[DFT (r2SCAN)] BaMg2AgZn [I4mm], Au substituting for Ag, 1 in 9: substitution energy E_sub = -1.10 eV
[r²SCAN+D3(BJ)] K2S2O5 [P21/m, no. 11], H_O defect (site 1 of 3), 1/20 substitution (remark: doubtful: it includes the strain energy of another functional's geometry): substitution energy E_sub = 3.70 eV
[DFT-PBEsol] (0001) V3Se4 surface [P63/m, no. 176], 6.6 Å slab: work function Φ = 4.70 eV
[DFT-PBEsol] Sn2Pb3HgSe6 [C2/m, no. 12]: formation energy from the elements = -0.42 eV/atom
[hybrid DFT (HSE06)] YHfCoAs2 [P63mc, no. 186]: computed largest energy gap near the Fermi level = 0.257 eV, computed electronic gap between occupied and empty levels = 0.257 eV
[DFT (r2SCAN)] AuAgBiSe3 [P21/m, no. 11] (remark: doubtful: it includes the strain energy of another functional's geometry): formation energy from the elements = -0.16 eV/atom
[DFT-PBEsol] TaNbW2Co6Ni6 [Imm2, no. 44]: atomic volume = 11.5 Å3/atom
[DFT-PBEsol] (11-20) IrCo4Ag3 surface [P3m1, no. 156], 6.7 Å slab: density of states within about 0.2 eV of the Fermi energy = 0.879 states/eV per atom, spin polarization near EF = -45.14 %, maximum local spin moment = 1.944 μB
[DFT (r2SCAN)] ordered Hf2Ge0.5Si0.5 [I422, no. 97], V_Hf[0] defect, 24-site supercell: density of states within about 0.4 eV of the Fermi energy = 0.627 states/eV per atom
[rMS-RPBEl] C [R-3m, no. 166], Si_C defect (site 1 of 2), 1/64 substitution (remark: doubtful: it includes the strain energy of another functional's geometry): substitution energy E_sub = 3.97 eV
[MACE-MPA-0 (machine-learned potential)] NbPt3 [I4/mmm, no. 139]: formation energy from the elements = -0.66 eV/atom
[DFT-PBEsol] Sb3AsAg4Se8 [R-3m]: formation energy from the elements = -0.15 eV/atom